DFT results

α-cristobalite SiO2(101) with 4.9 Q³ silanols/nm², N atom (in C10H24MoN3; bonded to C and Mo; accepting an H bond from O; one of 2 alike) of the adsorbed product of the step O-H* + Mo(NtBu)2(NMe2)2 → O-Mo(NtBu)2(NMe2)* + HNMe2, adsorbed at an areal density of 0.61/nm²; r2SCAN+rVV10 (remark: the product may have lower forms); bond length N-C 1.45 Å; bond length N-Mo 1.78 Å; hydrogen-bond length from H to its acceptor (accepted from O) 1.78 Å; height above the adsorbate-free surface's top heavy atom 1.9 Å